crystal	case	theory	remark	¹⁷O QCC (C_Q) [MHz]
a-InGaZnO4 at a low density of 5.53 g/cm³	O atom (bonded to 2 In, 1 Ga and 1 Zn at 1.91 to 2.42 Å), quenched structure 7, no defects	HSE06 on r2SCAN geometries	such values missed their lab check; a learned potential made the glass; the sign means little, as η is near 1	-2.79